Simulation summary

orthorhombic RbU<sub>2</sub>O<sub>6</sub> (Imma)
functional: r2SCAN+U
volume: 19.5 Å³/atom

trigonal Ba<sub>3</sub>MnRu<sub>2</sub>O<sub>9</sub> (P-3m1)
functional: r2SCAN+U
elastic constant (C11): 256 GPa
elastic constant (C12): 93.8 GPa
elastic constant (C13): 84.1 GPa
elastic constant (C33): 261 GPa
elastic constant (C44): 69.4 GPa
elastic constant (C14): 12.8 GPa